ordered AlAs₀.₅Sb₀.₅ (space group P4/nmm) by AM05 => calculated bandgap 0.0 eV
ordered In₀.₂Al₀.₈P₀.₂Sb₀.₈ (space group R3m) by PBEsol => calculated bandgap 0.0 eV
AgAl₄ (space group R3̄m), -1% uniaxial strain along [11-20] by HSE06 => calculated bandgap 0.0 eV
PdNiSn4 (space group P4/mmm), at 4 GPa by HSE06 => calculated bandgap 0.0 eV
Ta₂NiAl₃ (space group P6₃/mmc) by r2SCAN+rVV10 => calculated bandgap 0.0 eV
Sn2CN4 (space group Aea2), +2.4% uniaxial strain along [001] by DD-RSH-CAM => calculated bandgap 3.8 eV
Ti₂TaCd (space group Fm3̄m) by rev-vdW-DF2 => calculated bandgap 0.0 eV
V₂Ga₃ (space group C2/m) by HSE06 => calculated bandgap 0.0 eV